Task: estimate the r2SCAN+D3(BJ) result for monoclinic In2S5Sb2Te (space group Cm, no. 8).
Answer: ΔE_mix vs. P3m1 InSbS3 and P3m1 InSbTe3 50.98 meV/atom